Computed values

## tetragonal Mg3ScY4 in No. 123
Meep, on r²SCAN results
contrast for dense lines and spaces on the mask: 93.2 %
mask-induced best-focus difference between two pitches: 12.1 nm

## tetragonal TbBaSb in No. 139
Meep, on r²SCAN results
contrast for dense lines and spaces on the mask: 93.5 %
mask-induced best-focus difference between two pitches: 11.3 nm

## MgAl2Ge2 in P-3m1
Meep, on r²SCAN results
contrast for dense lines and spaces on the mask: 91.6 %
mask-induced best-focus difference between two pitches: 16.6 nm

## HfMn2 in P63/mmc
Meep, on r²SCAN results
contrast for dense lines and spaces on the mask: 93.8 %
mask-induced best-focus difference between two pitches: 10.5 nm

## cubic Be2Co in No. 227
Meep, on r²SCAN results
contrast for dense lines and spaces on the mask: 96.0 %
mask-induced best-focus difference between two pitches: 7.4 nm

## orthorhombic Mo3Ti3B4 in No. 38
Meep, on r²SCAN results
contrast for dense lines and spaces on the mask: 93.6 %
mask-induced best-focus difference between two pitches: 6.9 nm

## Sc3Rh4Hg in R-3m
Meep, on r²SCAN results
contrast for dense lines and spaces on the mask: 92.2 %
mask-induced best-focus difference between two pitches: 13.2 nm

## tetragonal Pd4GdBaSi4 in No. 123
Meep, on r²SCAN results
contrast for dense lines and spaces on the mask: 96.3 %
mask-induced best-focus difference between two pitches: 6.9 nm

## hexagonal Fe6Ge2B in No. 189
Meep, on r²SCAN results
contrast for dense lines and spaces on the mask: 94.4 %
mask-induced best-focus difference between two pitches: 7.2 nm

## cubic MgSc3N in No. 221
Meep, on r²SCAN results
contrast for dense lines and spaces on the mask: 94.1 %
mask-induced best-focus difference between two pitches: 12.0 nm

## cubic Mg2Sc6N in No. 225
Meep, on r²SCAN results
contrast for dense lines and spaces on the mask: 94.1 %
mask-induced best-focus difference between two pitches: 11.1 nm

## hexagonal Al3Ir in No. 194
Meep, on r²SCAN results
contrast for dense lines and spaces on the mask: 93.1 %
mask-induced best-focus difference between two pitches: 5.6 nm

## Ca2CuO3 in Immm
Meep, on r²SCAN with the gap of HSE06 results
contrast for dense lines and spaces on the mask: 100 %
mask-induced best-focus difference between two pitches: 13.7 nm

## K12Au5Bi in Immm
Meep, on r²SCAN results
contrast for dense lines and spaces on the mask: 96.7 %
mask-induced best-focus difference between two pitches: 18.8 nm

## Hf2RuAl3 in P63/mmc
Meep, on r²SCAN results
contrast for dense lines and spaces on the mask: 96.2 %
mask-induced best-focus difference between two pitches: 5.4 nm

## cubic Ir7Fe in No. 225
Meep, on r²SCAN results
contrast for dense lines and spaces on the mask: 92.7 %
mask-induced best-focus difference between two pitches: 13.2 nm